DFT results

Task: estimate the r2SCAN result for the bismuth niobium tungsten oxide Bi3Nb12WO36 (P1).
Answer: maximum local moment m_max 0.38 μ_B

Task: estimate the r2SCAN+rVV10 result for C6O2F4 (P21/c).
Answer: crystallographic density Dx 2.17 g/cm³, signed distance to the hull of all other phases (positive above) 407 meV/atom and cohesive energy of the solid 5.41 eV atom⁻¹

Task: estimate the r2SCAN result for Zr6NiBi2 (P-62m).
Answer: E_f -0.4 eV atom⁻¹

Task: estimate the r2SCAN result for interstitial N in Gd3Ga5O12 (Ia-3d).
Answer: binding energy for single-N insertion -4.52 eV, volume occupied by a single inserted N atom 11.3 Å³ and change in the cell's net magnetic moment due to a single nitrogen interstitial 1 μ_B

Task: estimate the r2SCAN+rVV10 result for C6H4O4N2 (P21/c).
Answer: ε_STH − ε_VBM 1.13 eV and self-trapped hole (STH) binding energy 0.35 eV

Q: What does HSE06, as a correction to r2SCAN+rVV10 give for a (10-10)-oriented surface of erbium nickel gallium sulfide Er3NiGaS7 (P63) (remark: 4f levels left out)?
A: The ionisation potential at the HSE06 level is 6.37 eV and the electron affinity χ of the lowest-energy surface calculated with HSE06 is 3.59 eV.

Q: What does r2SCAN give for intermetallic Ni8Al (I4/mmm)?
A: The elastic shear modulus is 101 GPa and the elastic modulus (E) is 262 GPa.

Q: What does r2SCAN give for La3Rh4Ge4 (Immm)?
A: The crystallographic density Dx is 8.24 g/cm³, the signed distance to the hull of all other phases (positive above) is -17 meV/atom, the cohesive energy of the solid is 5.45 eV atom⁻¹ and the density of states at the Fermi energy is 0.48 per eV per atom.
Measurements on La3Rh4Ge4 (Immm) find a density of 8.32 g/cm³ (U3Ni4Si4 type).